1. chalcopyrite magnesium silicon diphosphide (I-42d), magnesium-site strontium, site fraction 1/10: DFT-PBEsol energy of substitution 0.0 eV
2. MgCu5 (F-43m), magnesium-site lead, site fraction 1/4: DFT-PBEsol energy of substitution 1.0 eV
3. Hf2TaSnS8 (P3m1), Ti substituting for Hf (site 2 of 2), 1 in 8: optB88-vdW (remark: doubtful: it includes the strain energy of another functional's geometry) energy of substitution 0.9 eV
4. TiPtNiZn (I-4m2), Hf substituting for Ti, 1 in 8: DFT-r2SCAN energy of substitution 0.0 eV
5. stannic sulfide (SnS2) (I41/amd), tin-site lead, site fraction 1/8: WC (remark: doubtful: it includes the strain energy of another functional's geometry) energy of substitution 1.3 eV
6. hexagonal Ti3Sn, tin-site gallium, site fraction 1/6: AM05 (remark: doubtful: it includes the strain energy of another functional's geometry) energy of substitution 0.0 eV
7. tetragonal Pt3Al (P4/mbm), aluminum-site cobalt, site fraction 1/8: optB88-vdW (remark: doubtful: it includes the strain energy of another functional's geometry) energy of substitution 3.1 eV
8. HfSi2 (C2/c), Al substituting for Hf, 1 in 10: r2SCAN+SOC (remark: doubtful: it includes the strain energy of another functional's geometry) energy of substitution 3.8 eV
9. HfTi2GeO8 (Cm), titanium-site bismuth (5-fold site), site fraction 1/6: DFT-r2SCAN energy of substitution 7.8 eV
10. Cd3PCl3 (Pm), cadmium-site zinc (site 2 of 3), site fraction 1/12: PET-OMat-S (machine-learned potential) energy of substitution -0.1 eV
11. HfCoSi (P4/nmm), cobalt-site copper, site fraction 1/8: TM (remark: doubtful: it includes the strain energy of another functional's geometry) energy of substitution 1.0 eV
12. PdTeI (P42/mmc), palladium-site copper, site fraction 1/8: DFT-HSE06 energy of substitution 1.0 eV